{"formula": "Cl16 F16 K7 Na1 Sc8", "sg": "Fmm2, #42", "xc": "DFT (r2SCAN)", "energy of formation [eV per atom]": -3.19}
{"formula": "caesium magnesium chloride (CsMgCl3)", "sg": "R-3m, #166", "xc": "r2SCAN+rVV10", "energy of formation [eV per atom]": -2.35}
{"formula": "NaCl-type zirconium monoarsenide", "xc": "DFT (PBE)", "energy of formation [eV per atom]": -1.10}
{"formula": "ZrTe2Se", "sg": "P21/m", "xc": "optB86b-vdW", "energy of formation [eV per atom]": -0.84}
{"formula": "osmium digermanide (OsGe2)", "sg": "C2/m, #12", "xc": "r2SCAN+rVV10", "energy of formation [eV per atom]": -0.07}
{"formula": "ThHfAsTe2", "sg": "Cmcm", "xc": "DFT (r2SCAN)", "energy of formation [eV per atom]": -1.15}
{"formula": "Al1 Ga2 Ni3", "sg": "Cmcm, #63", "xc": "DFT (r2SCAN)", "energy of formation [eV per atom]": -0.47}
{"formula": "LaInS2", "sg": "R-3m", "xc": "r2SCAN+rVV10", "energy of formation [eV per atom]": -1.62}
{"formula": "Cl6 Na3 Tb1", "sg": "Pca2_1, #29", "xc": "DFT (r2SCAN)", "energy of formation [eV per atom]": -2.31}
{"formula": "Ac2 As1 Ru1 Si1", "sg": "P4/nmm, #129", "xc": "DFT (r2SCAN)", "energy of formation [eV per atom]": -1.13}
{"formula": "strontium digallide (SrGa2)", "sg": "P6/mmm, #191", "xc": "DFT (r2SCAN)", "energy of formation [eV per atom]": -0.60}
{"formula": "niobium trisulphide-V", "xc": "DFT (PBE)", "energy of formation [eV per atom]": -0.78}
{"formula": "Ir2 Ni3 Os1 Pt2", "sg": "P4mm, #99", "xc": "DFT (r2SCAN)", "energy of formation [eV per atom]": -0.02}
{"formula": "C1 Hf2 Hg1", "sg": "P6_3/mmc, #194", "xc": "r2SCAN+rVV10", "energy of formation [eV per atom]": -0.74}
{"formula": "Ac1 In1 Pt1 Sn2", "sg": "P4mm, #99", "xc": "DFT (r2SCAN)", "energy of formation [eV per atom]": -0.76}
{"formula": "Pd2Pb2Ge", "sg": "I4/mmm", "xc": "r2SCAN+rVV10", "energy of formation [eV per atom]": -0.21}